Simulation summary

crystal	space group	case	theory	remark	net magnetic moment of the simulation cell (spin only) [Bohr magnetons]	highest spin moment of any atom [Bohr magnetons]
Sc2In2AlN5	#160	neutral Al-site vacancy (V(Al)), 40-atom cell	DFT-PBEsol	doubtful	0.002	0.001